RPBE run on Ta₆Nb₅Rh (space group Immm, orthorhombic), slab: large finished: fluorine adsorption energy calculated with the RPBE functional = -1.675 eV
RPBE run on La₂NF (space group R3̄m, rhombohedral), (101̄4) surface, slab: large finished: fluorine adsorption energy calculated with the RPBE functional = -2.76 eV